| crystal | symmetry | method | result |
|---|---|---|---|
| NbHf₂Co₂N₅ | P1 | r²SCAN | calculated least direct gap 0.66 eV |
| Sr₂CaHf₃B₆O₁₈ | R3 | PBE0 | volume 12 Å³ per atom |
| NiVF4 | Cmmm | r2SCAN+U | magnetic moment 0.2 μB per atom |
| RhCo₂Si | Pnma | r²SCAN | formation energy -0.3 eV per atom |
| AlCoO₃ | R-3 | r²SCAN | formation energy -2.3 eV per atom |
| Hf₂PdO₆ | P321 | r²SCAN | formation energy -2.6 eV per atom |
| Mn₄B | Pm-3m | r²SCAN | formation energy 0.0 eV per atom |
| Pt₂Y₂Te₅ | P2₁/m | r2SCAN+rVV10 | formation energy -1.0 eV per atom |